Simulation summary

r2SCAN+rVV10 gives wurtzite Al0.67Sc0.33N in which Ti replaces 8.33% of the cations and C replaces 8.33% of the anions (σ = 0, single SQS configuration, Al28Sc16Ti4C4N44) an average Born dynamical charge of Al transverse to the c axis of 2.71 e, a mean Z*_zz of Al (z ∥ c) of 2.81 e, an average Born dynamical charge of Sc transverse to the c axis of 3.06 e, a mean Z*_zz of Sc (z ∥ c) of 3.36 e, an average Born dynamical charge of Ti transverse to the c axis of 3.19 e and a mean Z*_zz of Ti (z ∥ c) of 3.52 e.

r2SCAN+rVV10 gives wurtzite AlN with In on 8.33% of the cation sites ((0001) film at -1% biaxial strain, one quasi-random Al44In4N48 cell) an average Born dynamical charge of Al transverse to the c axis of 2.54 e, a mean Z*_zz of Al (z ∥ c) of 2.68 e, an average Born dynamical charge of In transverse to the c axis of 2.60 e, a mean Z*_zz of In (z ∥ c) of 2.79 e, an average Born dynamical charge of N transverse to the c axis of -2.55 e and a mean Z*_zz of N (z ∥ c) of -2.69 e.

r2SCAN+rVV10 predicts that wurtzite Al0.75Sc0.25N with Zn on 4.17% of the cation sites and Si on 4.17% of the cation sites (stress-free, one quasi-random Al32Sc12Si2Zn2N48 cell) has an average Born dynamical charge of Al transverse to the c axis of 2.62 e, a mean Z*_zz of Al (z ∥ c) of 2.75 e, an average Born dynamical charge of Si transverse to the c axis of 3.22 e, a mean Z*_zz of Si (z ∥ c) of 3.35 e, an average Born dynamical charge of Sc transverse to the c axis of 3.00 e and a mean Z*_zz of Sc (z ∥ c) of 3.26 e.

r2SCAN+rVV10 gives Al-doped monoclinic HfO2 (P21/c) with Al on 6.25% of cation sites and charge-compensating vacancies on 1.56% of O sites (polar-phase (001) in-plane lattice, ε_∥ = +1%, this phase in its lowest-energy epitaxial orientation, single quasirandom Hf30Al2O63 supercell) a ⟨Z*⟩ of Al of 3.32 e, a ⟨Z*⟩ of Hf of 5.09 e and a ⟨Z*⟩ of O of -2.53 e.

r2SCAN+rVV10 predicts that wurtzite Al0.75Sc0.25N doped with 16.7% Y on the cation sites ((0001) film, -3% biaxial strain, one Al28Sc12Y8N48 SQS) has an average Born dynamical charge of Al transverse to the c axis of 2.63 e, a mean Z*_zz of Al (z ∥ c) of 2.71 e, an average Born dynamical charge of Y transverse to the c axis of 3.28 e, a mean Z*_zz of Y (z ∥ c) of 3.34 e, an average Born dynamical charge of Sc transverse to the c axis of 3.06 e and a mean Z*_zz of Sc (z ∥ c) of 3.22 e.

r2SCAN+rVV10 gives polar orthorhombic (space group No. 29) ZrO2 co-substituted with Al (6.25% of cation sites) and Ga (6.25% of cation sites) plus compensating O-site vacancies (3.12% of O sites) (σ = 0, single SQS configuration, Zr28Al2Ga2O62) (remark: the polar phase is strongly distorted) a ⟨Z*⟩ of Al of 3.33 e, a ⟨Z*⟩ of Zr of 5.27 e, a ⟨Z*⟩ of Ga of 3.43 e and a ⟨Z*⟩ of O of -2.60 e.

r2SCAN+rVV10 predicts that wurtzite Al0.83Sc0.17N doped with 4.17% In on the cation sites (σ = 0, single SQS configuration, Al38Sc8In2N48) has an average Born dynamical charge of Al transverse to the c axis of 2.58 e, a mean Z*_zz of Al (z ∥ c) of 2.71 e, an average Born dynamical charge of In transverse to the c axis of 2.62 e, a mean Z*_zz of In (z ∥ c) of 2.90 e, an average Born dynamical charge of Sc transverse to the c axis of 2.99 e and a mean Z*_zz of Sc (z ∥ c) of 3.22 e.

r2SCAN+rVV10 predicts that t-phase ZrO2 (space group P42/nmc) with 12.5 cation% Al and 6.25 cation% W (σ = 0, single SQS configuration, Zr26Al4W2O64) (remark: the tetragonal cell is distorted, and is tetragonal only on average) has a ⟨Z*⟩ of Al of 3.29 e, a ⟨Z*⟩ of Zr of 5.34 e, a ⟨Z*⟩ of W of 6.58 e and a ⟨Z*⟩ of O of -2.58 e.